DFT results

## PdNiSb (F4̄3m, no. 216)
DFT-HSE06 results
density of states within about 0.4 eV of the Fermi level: 0.456 states/eV per atom

## Mo₃VS₃Te₅ (P1, no. 1), neutral tellurium vacancy (site 4 of 5), supercell of 24 atoms
DFT-HSE06 results
remark: doubtful: the average over energy may be far from the value at the Fermi level itself, and can even change the other way
density of states within about 0.4 eV of the Fermi level: 0.097 states/eV per atom

## Ti₆FeGe₂ (P6̄2m, no. 189)
DFT (LDA) results
density of states within about 0.4 eV of the Fermi level: 1.065 states/eV per atom

## Ba₂IrCu (R3m, no. 160)
DFT (LDA) results
density of states within about 0.4 eV of the Fermi level: 0.705 states/eV per atom

## W₂NCl₈ (P1̄, no. 2), bromine-on-chlorine substitution (site 4 of 4), 1 in every 24 substituted
r2SCAN+rVV10 results
density of states within about 0.4 eV of the Fermi level: 0.501 states/eV per atom

## SrMg₂Ag₉ (R3̄m, no. 166)
optPBE-vdW results
density of states within about 0.4 eV of the Fermi level: 0.332 states/eV per atom

## β-PdCu, lead-on-palladium substitution, 1 in every 16 substituted
DFT-r2SCAN results
remark: doubtful
density of states within about 0.4 eV of the Fermi level: 0.504 states/eV per atom

## HfNiAl₅ (P4/mmm, no. 123), neutral hydrogen interstitial, supercell of 28 atoms
r2SCAN+rVV10 results
density of states within about 0.4 eV of the Fermi level: 0.305 states/eV per atom

## V₃Mo₂Pd (P4/mmm, no. 123), neutral antisite molybdenum on the vanadium sublattice (next to 8 Mo and 6 V), supercell of 24 atoms
DFT-PBEsol results
density of states within about 0.4 eV of the Fermi level: 1.012 states/eV per atom

## Au₁₂Ag₃Al (P4/mmm, no. 123), mercury-on-gold substitution (site 2 of 5), 1 in every 24 substituted
TM results
density of states within about 0.4 eV of the Fermi level: 0.295 states/eV per atom

## NiSi₂ (Fm3̄m, no. 225), sodium-on-nickel substitution, 1 in every 8 substituted
DFT-r2SCAN results
density of states within about 0.4 eV of the Fermi level: 0.253 states/eV per atom

## Pt₃Sn₂ (Cmcm, no. 63), neutral hydrogen interstitial, supercell of 30 atoms
DFT-HSE06 results
density of states within about 0.4 eV of the Fermi level: 0.294 states/eV per atom

## Nb₆CP₂ (C2/m, no. 12)
HSEsol results
density of states within about 0.4 eV of the Fermi level: 0.353 states/eV per atom

## GeSiCSn (Pmm2, no. 25)
DFT-r2SCAN results
density of states within about 0.4 eV of the Fermi level: 0.134 states/eV per atom

## CaZnIn (Pnma, no. 62), silicon-on-indium substitution, 1 in every 8 substituted
DFT-r2SCAN results
density of states within about 0.4 eV of the Fermi level: 0.377 states/eV per atom

## YIr₄Ge₆ (I4̄2m, no. 121), neutral germanium vacancy (site 1 of 2), supercell of 33 atoms
DFT-r2SCAN results
density of states within about 0.4 eV of the Fermi level: 0.186 states/eV per atom

## Ir₂PtNiAl₄ (P4mm, no. 99), cobalt-on-iridium substitution (8-fold site), 1 in every 8 substituted
DFT-HSE06 results
density of states within about 0.4 eV of the Fermi level: 0.190 states/eV per atom

## Ti₂NbSi₆ (C222, no. 21)
DFT-HSE06 results
density of states within about 0.4 eV of the Fermi level: 0.247 states/eV per atom

## MnCu₂Ga (P4/mmm, no. 123), neutral antisite copper on the gallium sublattice, supercell of 32 atoms
r2SCAN+rVV10 results
density of states within about 0.4 eV of the Fermi level: 0.376 states/eV per atom
spin polarisation near the Fermi level: -1.27 %
net spin moment of the cell: 1.156 μB
largest spin moment on one atom: 3.777 μB

## NbNi5 (F-43m), Mo substituting for Nb, 1 in 4
DFT-PBEsol results
density of states within about 0.4 eV of the Fermi level: 0.918 states/eV per atom

## Ta₂V₂CN₃ (P3m1, no. 156), neutral hydrogen interstitial, supercell of 32 atoms
DFT-HSE06 results
density of states within about 0.4 eV of the Fermi level: 0.367 states/eV per atom

## Zr₈Al₄CN₃ (P3̄m1, no. 164), fluorine-on-nitrogen substitution (site 2 of 2), 1 in every 9 substituted
SG4 results
density of states within about 0.4 eV of the Fermi level: 0.430 states/eV per atom

## NbW3Mo2 (Imma)
DFT-PBEsol results
density of states within about 0.4 eV of the Fermi level: 0.473 states/eV per atom

## Co2AlGe2 (P-3m1), neutral N interstitial, 30-atom cell
DFT (LDA) results
remark: doubtful: the average over energy may be far from the value at the Fermi level itself, and can even change the other way
density of states within about 0.4 eV of the Fermi level: 0.375 states/eV per atom

## LaIr2GeP (Cmme), Pb substituting for Ge, 1 in 6
r2SCAN+rVV10+SOC results
density of states within about 0.4 eV of the Fermi level: 0.502 states/eV per atom

## Hf₆NO (R3̄, no. 148)
SOGGA11 results
density of states within about 0.4 eV of the Fermi level: 0.525 states/eV per atom

## ScInTe2 (R3m), neutral Te vacancy (site 1 of 2), 28-atom cell
DFT-HSE06 results
remark: doubtful: the average over energy may be far from the value at the Fermi level itself, and can even change the other way
density of states within about 0.4 eV of the Fermi level: 0.103 states/eV per atom

## Sr₃Cu₃Zn₈ (Immm, no. 71)
DFT-HSE06 results
density of states within about 0.4 eV of the Fermi level: 0.379 states/eV per atom
shear modulus (Hill average): 23.35 GPa
Young's modulus (Hill average): 58.51 GPa
Poisson's ratio (Hill average): 0.253

## MnFeIrAl (R3m, no. 160), cobalt-on-iridium substitution, 1 in every 8 substituted
HISS results
density of states within about 0.4 eV of the Fermi level: 0.289 states/eV per atom
spin polarisation near the Fermi level: -6.06 %
net spin moment of the cell: 19.4 μB
largest spin moment on one atom: 4.152 μB

## YHfNi₂Al₄ (Amm2, no. 38)
DFT-PBEsol results
density of states within about 0.4 eV of the Fermi level: 0.363 states/eV per atom

## Ta₂Nb₄As₃P₃ (Cm, no. 8)
rev-vdW-DF2 results
density of states within about 0.4 eV of the Fermi level: 0.260 states/eV per atom

## SrGa2Al (Pnma), Sn substituting for Al, 1 in 8
DFT-r2SCAN results
density of states within about 0.4 eV of the Fermi level: 0.259 states/eV per atom